We ran an optimally tuned hybrid (PBE-based) on TiNF (space group Pmmn) and found that its excess of the minimum direct energy gap over E_g as predicted by the optimally tuned hybrid is 0.00 eV, its tuned short-range Hartree–Fock exchange fraction is 13.4 % and its spatial spread of the Wannier orbital on which the hybrid functional is tuned is 1.73 Å².